Ga$_3$Al$_2$NP$_4$ [No. 5]; PBE0; computed energy band gap: 2.95 eV